Simulation summary

monoclinic CaO$_6$Br$_2$ in #15 by PBEsol -> average volume per atom 14.9 Å³ per atom
tetragonal ScTi$_2$Cr$_3$ in #123, under biaxial strain of +3.6% in the (001) plane by SevenNet-l3i5 (machine-learned potential) -> average volume per atom 15.5 Å³ per atom
tetragonal Sn$_3$CGe$_2$ in #115 by PBEsol -> average volume per atom 23.8 Å³ per atom
filled skutterudite LaOs$_4$As$_{12}$, at a pressure of 3 GPa by r2SCAN -> average volume per atom 18.2 Å³ per atom
monoclinic Y$_3$Ru$_2$Zn$_4$ in #12 by HSE06 -> average volume per atom 19.6 Å³ per atom
ZrNi2Ge in P63/mmc, +0.8% biaxial strain in the (0001) plane by SevenNet-0 (machine-learned potential) -> average volume per atom 14.7 Å³ per atom
trigonal BaFeSO$_6$ in #149 by r2SCAN -> average volume per atom 12.6 Å³ per atom
trigonal Hf$_2$SnS$_4$Se$_2$ in #156 by r2SCAN+D3(BJ) -> average volume per atom 23.5 Å³ per atom